Within DFT-r2SCAN, hexagonal SrPtCu (#187) (at the lattice parameters of SrPtZn) is found to have a density of states within about 0.2 eV of the Fermi level of 0.359 states/eV per atom, a mean Fermi velocity of 7.110 10⁵ m/s, a Drude plasma energy (mean over directions) of 4.572 eV, a Drude plasma energy (in the basal plane) of 5.101 eV, a Drude plasma energy (along c) of 3.265 eV and a resistivity times mean free path, ρλ (mean over directions) of 17.57 10⁻¹⁶ Ω m².

cubic WRhCu₄ (#216) was studied in DFT-PBEsol, where its formation energy equals 0.1 eV per atom.